Simulation summary

According to r2SCAN+SOC, CaScTiPt₂(100) (I4̄m2, tetragonal) (6.6 Å thin film) has an electronic density of states near the Fermi level (within about 0.2 eV) of 0.929 states/eV per atom.

At the r2SCAN+rVV10 level, Nb₂Co₂In(100) (P4/mbm, tetragonal) (10.5 Å thin film) shows an electronic density of states near the Fermi level (within about 0.2 eV) of 0.829 states/eV per atom.